shandite-type Ni₃Tl₂S₂ was studied in DFT (PBEsol), where its volume equals 16.6 Å³ per atom.